compound	symmetry	system	functional	near-Fermi-level density of states (DOS, window half-width ≈ 0.4 eV) [states/eV per atom]
MgAu$_8$Al$_2$	C2/m, no. 12	-	HSE06	0.200
TaWMo2N4	C2	neutral Mo vacancy (site 2 of 2), 24-atom cell	PBEsol	0.314
Ta$_6$MoC$_7$	C2/m, no. 12	Ta-site vanadium (site 1 of 3), 1 in 18	HSE06	0.260
palladium monotelluride	R$\bar{3}$m, no. 166	neutral H interstitial (H$_{\mathrm{i}}$), 28-atom cell	vdW-DF-cx	0.510